Computed values

CsGaSe3 (Cc, #9) | BEEF-vdW (remark: doubtful: it includes the strain energy of another functional's geometry) | formation energy -0.82 eV per atom
Mg2Cu (P-3m1) | r2SCAN | lattice constant a 3.026 Å | lattice constant c 13.85 Å | density 3.391 g/cm³ | mean distance to the nearest neighbour 2.731 Å | shortest distance from Cu to another atom 2.468 Å
Sc2CrAg (P4/mmm) | SevenNet-0 (machine-learned potential) (remark: without LO-TO splitting) | highest zone-center phonon frequency 211 cm⁻¹
AuCu (Pm-3m, #221), biaxial ε∥ = +1.2%, (001) plane | r2SCAN | density of states within about 0.2 eV of the Fermi level 0.291 states/eV per atom | mean Fermi velocity 11.16 10⁵ m/s | mean in-plane stress, positive in tension -0.333 GPa